DFT results

Q: What does rev-vdW-DF2 give for CuAl2 (No. 139)?
A: The calculated band gap is 0.0 eV.
In the lab, CuAl2 (CuAl2 type, I4/mcm) shows a band gap of 0 eV (a metal, no gap).